Ti6Ru7Al16 (Fm-3m), neutral Ru vacancy (site 1 of 2), 29-atom cell by HSE06 -> D(E) averaged from about 0.4 eV below to about 0.4 eV above E_F 0.597 states/eV per atom